First-principles data

* Ba<sub>3</sub>MnGe<sub>2</sub>O<sub>8</sub> in P-3m1, neutral O vacancy (VO) (2-fold site), simulation box of 28 atoms: TASK net spin moment of the cell 10 μB, largest spin moment on one atom 4.627 μB
* Mg3La3PdAu2 in P-62m: MACE-MPA-0 (machine-learned potential) (remark: without LO-TO splitting) highest zone-center phonon 224 cm⁻¹
* TlSe-type In<sub>0.5</sub>Ga<sub>0.5</sub>Se(100) slab, 12.1 Å slab: GGA-PBEsol density of states within about 0.2 eV of the Fermi level 0.165 states/eV per atom
* Ta<sub>4</sub>Nb<sub>3</sub> in R-3m: GGA-PBEsol lowest optical phonon at the zone centre (negative if imaginary) 79.93 cm⁻¹
* K<sub>3</sub>H<sub>2</sub>F(100) slab in Immm, 9.7 Å slab: HISS calculated band gap 3.85 eV
* Sc<sub>4</sub>Au<sub>2</sub>CuGa(11-20) slab in R-3m, 4.7 Å slab: GGA-PBEsol surface energy 1.30 J/m²
* MnCo2Ge in Fm-3m, Sn substituting for Mn, 1 in 8: PET-OMat-S (machine-learned potential) substitution energy 1.78 eV
* MgTaPt<sub>2</sub>, thin film exposing the (110) face, about 12 Å thick, with zinc in place of the outermost magnesium: HSE work function 4.66 eV
* LaNiSb<sub>2</sub> in P4/nmm, Al at the Ni position (AlNi), Al doping level: 12.5%: LAK density of states within about 0.4 eV of the Fermi level 0.515 states/eV per atom
* ScTaS<sub>4</sub> in P2/m, P at the S position (PS) (next to 2 Sc and 1 Ta), site fraction 1/16: rev-vdW-DF2 density of states within about 0.4 eV of the Fermi level 0.250 states/eV per atom
* YScPd in Pnma: r²SCAN density of states within about 0.4 eV of the Fermi level 1.031 states/eV per atom
* Ge<sub>6</sub>S<sub>3</sub>SeTe<sub>2</sub> in P1, Bi at the Te position (BiTe) (site 1 of 2), site fraction 1/4: SevenNet-0 (machine-learned potential) substitution energy 0.69 eV
* Rh2Al5 in P63/mmc, Mo substituting for Rh (12-fold site), 1 in 8: r²SCAN density of states within about 0.4 eV of the Fermi level 0.300 states/eV per atom
* Sc5CuS8 in F-43m: GGA-PBEsol formation energy -1.76 eV per atom
* Ti<sub>6</sub>CO<sub>2</sub> in Pnnm, neutral Ti vacancy (VTi) (site 1 of 2), supercell size: 36 atoms, reference: pure elements: HSE (remark: doubtful: it includes the strain energy of another functional's geometry) formation energy 3.60 eV
* HfAu<sub>4</sub>Ga(100) slab in Cmmm, 7.3 Å slab: HSE12s (remark: doubtful: it includes the strain energy of another functional's geometry) surface energy 1.09 J/m²